Simulation summary

At the r2SCAN level, the (102) surface of Cu2InGaSe4 in I-4 (ending in Se over Cu2InGaSe2, from the bulk band edges) shows an ionization potential of 5.07 eV.
At the r2SCAN level, the (010) surface of RbLiF2 in C2/c (ending in 2 Rb over F) shows a surface energy of 0.26 J/m2.
According to r²SCAN+rVV10, Nb4PdCo2Se12(100) surface in C2/m (top layer Se (out of NbSe), then half a plane of Se, Nb, Co, half a plane of Se, NbSe (out of NbSe2) and Se) has an outer atoms move out from slab middle (Se) of -0.23 Å.
According to r²SCAN with HSE06 band edges, a F-for-S substitution in ZnHgS2 in Cm (under growth conditions most conducive to the defect, on the 2a site at (0.67, 0, 0.52)) has a formation energy with Fermi level at valence band top (charge +1) of -0.20 eV, a formation energy with Fermi level at valence band top (charge -1) of 2.39 eV and a formation energy with Fermi level at valence band top (charge -2) of 4.89 eV.
At the r²SCAN with HSE06 band edges level, a native Y interstitial in Y2C3O9 in I213 (remark: further charges may be stable) shows a zero phonon line (hole capture at charge +1) of 4.19 eV, a relaxation energy (hole capture at charge +1) of 2.88 eV, an emission peak if radiative (hole capture at charge +1) of 1.30 eV and an emission width at 300 K (hole capture at charge +1) of 1.10 eV.
According to r2SCAN, a small electron polaron in ZnCaOS in P63mc (remark: no self-trapped carrier was found) has a trapping energy of 0.00 eV.
At the r²SCAN with HSE06 band edges level, a Mn-for-Te substitution in Ag6W3O20Te4 in C2/c (Wyckoff position 8f (0.08, 0.36, 0.04)) shows a transition level below conduction band (+3/+2) of 3.65 eV, a transition level above valence band (+2/+1) of 0.69 eV, a transition level below conduction band (+2/+1) of 3.19 eV, a transition level above valence band (+1/0) of 0.74 eV, a transition level below conduction band (+1/0) of 3.14 eV and a transition level above valence band (0/-1) of 1.74 eV.
At the r²SCAN+rVV10 with HSE06 band edges level, a Te-for-Sb substitution in AlSr3Sb3 in Cmce (Wyckoff site 16g, x = 0.16, y = 0.21, z = 0.62, growth conditions minimizing the defect's E_form) shows a formation energy with Fermi level at valence band top (charge +1) of 0.02 eV and a formation energy with Fermi level at valence band top (charge 0) of 1.02 eV.
According to r²SCAN+U, the (100) surface of Bi2Fe2Ga2O9 in Pbam (ending in Bi over GaO) has a filled surface states above valence top of 0.48 eV and a tensile surface stress averaged over directions of -0.4 N/m.
At the r²SCAN with HSE06 band edges level, a H interstitial in cubic MgO2 (remark: further charges may be stable) shows a zero phonon line (electron capture at charge 0) of 3.93 eV, a relaxation energy (electron capture at charge 0) of 1.09 eV, a mean phonon energy (electron capture at charge 0) of 76 meV, a lower bound on the Huang Rhys factor (electron capture at charge 0) of 14.3, a classical barrier to nonradiative capture (electron capture at charge 0) of 1.86 eV and an emission peak if radiative (electron capture at charge 0) of 2.84 eV.
According to r²SCAN with HSE06 band edges, a native O interstitial in LiNbO3-type ZnGeO3 in R3c has a zero phonon line (electron capture at charge +1) of 2.62 eV, a relaxation energy (electron capture at charge +1) of 1.57 eV, a mean phonon energy (electron capture at charge +1) of 55 meV, a lower bound on the Huang Rhys factor (electron capture at charge +1) of 28.3, a classical barrier to nonradiative capture (electron capture at charge +1) of 0.18 eV and an emission peak if radiative (electron capture at charge +1) of 1.05 eV.
At the r2SCAN level, a dilute Se solute in MnFeGe in P-3m1 (remark: it replaces Ge; with a chemical potential of -0.2 eV for the replaced atom) shows a heat of solution from its element of 0.40 eV.
At the r²SCAN with HSE06 band edges level, a H interstitial in TiSrSiO5 in C2/c (remark: further charges may be stable) shows a zero phonon line (hole capture at charge 0) of 3.70 eV, a relaxation energy (hole capture at charge 0) of 1.00 eV, a mean phonon energy (hole capture at charge 0) of 91 meV, a lower bound on the Huang Rhys factor (hole capture at charge 0) of 10.9, a classical barrier to nonradiative capture (hole capture at charge 0) of 1.83 eV and an emission peak if radiative (hole capture at charge 0) of 2.70 eV.
At the r²SCAN with HSE06 band edges level, a N-for-O substitution in Al2ZnO4 spinel shows a zero phonon line (electron capture at charge 0) of 3.64 eV, a relaxation energy (electron capture at charge 0) of 1.33 eV, a mean phonon energy (electron capture at charge 0) of 76 meV, a lower bound on the Huang Rhys factor (electron capture at charge 0) of 17.4, a classical barrier to nonradiative capture (electron capture at charge 0) of 1.00 eV and an emission peak if radiative (electron capture at charge 0) of 2.31 eV.
At the HSE06 level, a Ti-for-Al substitution neighboring a Zr-for-Al substitution in sapphire (Al2O3) (remark: another spin is within 0.1 eV) shows a net spin moment (charge -2) of 0 μB.
At the r2SCAN level, NiAg2Ba2O2Se2(001) surface in I4/mmm (top layer half a plane of Ag, then Se, from the bulk band edges) shows an ionization potential of 5.24 eV.
According to r2SCAN, beta-MoB2(0001) surface (top layer Mo, then B) has a work function of 4.35 eV.
At the r2SCAN level, a S-for-O substitution in bixbyite In2O3 in Ia-3 (remark: the host may rearrange around S_O(+6); S_O(+6) may not be converged; the host may rearrange around S_O(+4); S_O(+4) may not be converged) shows a transition level above valence band (+6/+4) of -0.13 eV.
According to r2SCAN, a dilute F-for-N substitution in delta-HfN has a heat of solution at saturation of 2.78 eV and a change of volume of 4.5 Å³ per solute atom.
According to DD-RSH-CAM, interstitial H in CaGa2Se4 in Fddd has a transition level above valence band (+1/-1) of 2.24 eV and a transition level below conduction band (+1/-1) of 1.29 eV.
According to r²SCAN+rVV10, a neutral vacant Bi site in Bi2OS2 in P4/nmm (2c site (0.25, 0.25, 0.63), under Bi-rich conditions) has a unrelaxed formation energy of 4.12 eV and a change of net moment of 1 μB.
At the HSE06 level, KSnC2O4F(111) surface in P21/c (top layer Sn, then half a plane of O, O, F and K, from the bulk band edges) shows an ionization potential of 6.18 eV.
According to HSE06, K2S3(110) surface in Cmc21 (top layer K, then S and S, from the bulk band edges) has an electron affinity of 2.11 eV.
According to r²SCAN with HSE06 band edges, interstitial O in BaCl2·H2O in Pnma (in the growth that favours it most) has a formation energy with Fermi level in mid gap of 1.08 eV.